{"formula": "trigonal LaYNpO₆", "sg": "P3̄1c", "xc": "r2SCAN+U", "main component Vzz of the EFG tensor at O [×10²¹ V/m²]": 2.54, "O-site field-gradient asymmetry parameter": 0.33, "O quadrupolar coupling constant CQ (absolute value) [MHz]": 1.57, "highest-frequency O NQR line [MHz]": 0.462}
{"formula": "orthorhombic YCo₂B₆", "sg": "Immm", "xc": "r²SCAN", "Bader partial charge averaged over Y sites [e]": 1.79, "Bader partial charge averaged over Co sites [e]": 0.25, "Bader partial charge averaged over B sites [e]": -0.38}